Computed values

Crystal	Space group	System	Method	Remark	Result
cubic ScZrW4	F-43m, cubic	-	r2SCAN	-	lowest optical phonon frequency at Γ (imaginary shown as negative) 135.5 cm-1
MgHgSn2P4	I-4	+1.6% uniaxial strain along [001], other dimensions held	MACE-MPA-0 (machine-learned potential)	-	lowest optical phonon frequency at Γ (imaginary shown as negative) 37.45 cm-1
rhombohedral Ta2V3Cu	R-3m, rhombohedral	-	r2SCAN	-	lowest optical phonon frequency at Γ (imaginary shown as negative) 126.3 cm-1
orthorhombic CN	Pnnm, orthorhombic	-	r2SCAN	-	lowest optical phonon frequency at Γ (imaginary shown as negative) 297.1 cm-1; directionally averaged lattice thermal conductivity κL at 300 K 475.1 W/(m·K); mean phonon thermal conductivity κph at 300 K, excluding phonon-isotope scattering 485.2 W/(m·K)
orthorhombic WMoRhAg	Pmmm, orthorhombic	-	r2SCAN	-	lowest optical phonon frequency at Γ (imaginary shown as negative) 76.11 cm-1
RhNiAg4	Pmmm	-	SevenNet-0 (machine-learned potential)	-	lowest optical phonon frequency at Γ (imaginary shown as negative) 33.35 cm-1
TiPtSi	F-43m	at 8 GPa	r2SCAN	-	lowest optical phonon frequency at Γ (imaginary shown as negative) 277.3 cm-1; directionally averaged lattice thermal conductivity κL at 300 K 39.53 W/(m·K); mean phonon thermal conductivity κph at 300 K, excluding phonon-isotope scattering 41.54 W/(m·K)
orthorhombic La2CdSi2	Immm, orthorhombic	-	PET-OMAD-S (machine-learned potential)	-	lowest optical phonon frequency at Γ (imaginary shown as negative) 70.02 cm-1
monoclinic Sb6S3Se2Te4	Cm, monoclinic	at p = 4.5 GPa	rVV10	-	lowest optical phonon frequency at Γ (imaginary shown as negative) 39.71 cm-1
tetragonal Pd5SnSe2	I4/mmm, tetragonal	-	HSE06+D3(BJ)	-	lowest optical phonon frequency at Γ (imaginary shown as negative) 73.41 cm-1
tetragonal V2Pt3Zn	P4/mmm, tetragonal	-	LDA	-	lowest optical phonon frequency at Γ (imaginary shown as negative) 69.84 cm-1
orthorhombic V5Os	Cmmm, orthorhombic	-	PBEsol	-	lowest optical phonon frequency at Γ (imaginary shown as negative) 189.9 cm-1
cubic TaIr7	Fm-3m, cubic	-	PBEsol	-	lowest optical phonon frequency at Γ (imaginary shown as negative) 102.2 cm-1; electron-phonon coupling strength λ 0.437; 300 K electron mean free path 7.514 nm
monoclinic InGaAlVAs4	Pm, monoclinic	+0.8% uniaxial deformation along [100]	PBEsol	-	lowest optical phonon frequency at Γ (imaginary shown as negative) 38.94 cm-1
cubic RhPt3	Pm-3m, cubic	-	r2SCAN	-	lowest optical phonon frequency at Γ (imaginary shown as negative) 126.2 cm-1
orthorhombic CdBe3S3Se	Pmm2, orthorhombic	-	HSE06	-	lowest optical phonon frequency at Γ (imaginary shown as negative) 70.69 cm-1
gamma-Ge3N4	Fd-3m, cubic	+1% uniaxial deformation along [001]	HSE06	-	lowest optical phonon frequency at Γ (imaginary shown as negative) 153.7 cm-1
tetragonal Bi2O2Te	I4/mmm, tetragonal	-	PBEsol	-	lowest optical phonon frequency at Γ (imaginary shown as negative) 53.68 cm-1
monoclinic CsRbGe2F6	Pm, monoclinic	-	PET-MAD-S 1.6 (machine-learned potential)	-	lowest optical phonon frequency at Γ (imaginary shown as negative) 24.17 cm-1
hexagonal MgZr4InC2	P-6m2, hexagonal	-	PBEsol	-	lowest optical phonon frequency at Γ (imaginary shown as negative) 41.42 cm-1
tetragonal PdAgZn	I4mm, tetragonal	-	HSE12s	doubtful: it relaxed to a cell whose proportions differ from the given one's by over 8%	lowest optical phonon frequency at Γ (imaginary shown as negative) 113.2 cm-1
trigonal CdGeTeO6	P312, trigonal	-	SevenNet-l3i5+D3(BJ) (machine-learned potential)	-	lowest optical phonon frequency at Γ (imaginary shown as negative) 116.3 cm-1
orthorhombic GdNi4Sn	Cmmm, orthorhombic	-	PET-OMat-S (machine-learned potential)	-	lowest optical phonon frequency at Γ (imaginary shown as negative) 75.19 cm-1
monoclinic Ta2V2CN	Pm, monoclinic	-	PBEsol	-	lowest optical phonon frequency at Γ (imaginary shown as negative) 147.8 cm-1; electron-phonon coupling strength λ 0.353; 300 K electron mean free path 6.243 nm
Mg2SnS3O	Cm	+3.6% shear strain between [001] and [010]	HSE06	-	lowest optical phonon frequency at Γ (imaginary shown as negative) 84.74 cm-1
tetragonal ZrGeO4	I41/a, tetragonal	biaxially strained by -0.75% in the (001) plane	PET-MAD-S 1.6 (machine-learned potential)	-	lowest optical phonon frequency at Γ (imaginary shown as negative) 164.1 cm-1
rhombohedral CdIn4P4Se	R3m, rhombohedral	in the CdGa4P4Se lattice	PBEsol	-	lowest optical phonon frequency at Γ (imaginary shown as negative) -29.76 cm-1
rhombohedral SrMgNBr	R-3m, rhombohedral	-	PBEsol	-	lowest optical phonon frequency at Γ (imaginary shown as negative) 38.25 cm-1; ε∞ (isotropic average) 5.444; zero-frequency electronic refractive index (directional average) 2.333; Δn (ne − no) -0.034
monoclinic BiSbTe5	Cm, monoclinic	-3% uniaxial deformation along [010]	r2SCAN+D3(BJ)	-	lowest optical phonon frequency at Γ (imaginary shown as negative) 31.71 cm-1
orthorhombic Al2In2PAsSb2	Fmm2, orthorhombic	-	PBEsol	-	lowest optical phonon frequency at Γ (imaginary shown as negative) 56.85 cm-1
tetragonal Bi3S3O2	I4/mmm, tetragonal	uniaxial strain ∥ [100]: +3%, transverse dimensions constant	r2SCAN+D3(BJ)	-	lowest optical phonon frequency at Γ (imaginary shown as negative) -72.51 cm-1
Ti2ZrS4Se2	P3m1	-0.5% biaxial strain in the (0001) plane	r2SCAN+D3(BJ)	-	lowest optical phonon frequency at Γ (imaginary shown as negative) 26.24 cm-1